DFT results

With r2SCAN, we obtain for Pd4CuIn3 (space group P4/mmm) an unscreened plasma energy of the conduction electrons of 6.72 eV, a smallest principal value of unscreened ħω_p of 6.07 eV, an energy of the lowest plasmon mode of 11.62 eV, a negative of the ratio of the real to the imaginary part of the permittivity at 633 nm of 1.1, a solar absorptivity of the opaque material of 30 % and a visible light transmittance of a 10 nm film of 46 %.

Calculations on Ti2RhSi2 (space group P4/mbm) with r2SCAN yield a N_3d(E_F) of Ti in states/(eV·Ti atom) of 0.90, a N_4d(E_F) of Rh in states/(eV·Rh atom) of 0.43 and a N_3p(E_F) of Si in states/(eV·Si atom) of 0.081.

Calculations on C14H11NO (space group P-1) with r2SCAN+rVV10 yield a distance between the nearest hydrogen and nitrogen atoms of 1.03 angstrom, a distance between the nearest carbon and hydrogen atoms of 1.08 angstrom, a distance between the nearest carbon and oxygen atoms of 1.24 angstrom and a first-neighbor distance r(C–C) of 1.38 angstrom.

With r2SCAN, we obtain for Ti3Fe2Cu (space group P4/mmm) (remark: metallic, and in good metals electrons carry most of the heat) a Pugh ratio (K/G) of 2.09, a longitudinal sound velocity of 5.67 km/s, a transverse sound velocity of 3.06 km/s, an average sound velocity of 3.42 km/s, a θ_Debye of 425 K and an amorphous limit of the lattice thermal conductivity of 1.1 W m⁻¹ K⁻¹.

With r2SCAN+U shifted to the HSE06 gap, we obtain for Li4CoPtO6 (space group C2) a calculated E_onset − E_g of 0.20 eV, a direct optical absorption onset E_onset at 10 μm⁻¹ of 2.58 eV, a linear absorption coefficient (direct transitions, 589 nm) of 0.00 per μm and an ideal PCE at 0.5 μm absorber thickness (direct transitions only) of 12.7 %.

Calculations on CaLaMo2O8 (space group I-4) with r2SCAN+U yield an average electron effective mass of 4.20 m_0.

With r2SCAN, we obtain for ScZn3 (space group Pnma) a DOS at the Fermi level of 0.43 per eV per atom.

With r2SCAN+U, we obtain for Sr4CoIr3O12 (space group P-1) an average QTAIM charge of Sr of 1.64 e, an average QTAIM charge of Co of 1.50 e, an average QTAIM charge of Ir of 1.91 e and an average QTAIM charge of O of -1.15 e.